Task: estimate the HSE06@PBE result for LaBiAl2O6 (R32) (+1% biaxial strain in the (0001) plane).
Answer: computed minimum direct band gap 3.943 eV

Q: What does DFT (PBE) give for Ba2PbZr3O9 (P4/mmm) (at 5 GPa) (remark: doubtful)?
A: The electron effective mass is 0.59 mₑ.

Q: What does DFT (r2SCAN) give for hexagonal LaCl3 (at 6 GPa)?
A: The (V − V0)/V0 is -12.10 %.

Task: estimate the DFT (LDA) result for ordered Hg0.5Zn0.5Se (P3m1) (P3m1 order with 38% unlike pairs) (remark: doubtful: it includes the strain energy of another functional's geometry).
Answer: E − E(P3m1 order, 25% unlike pairs) 0.136 meV/atom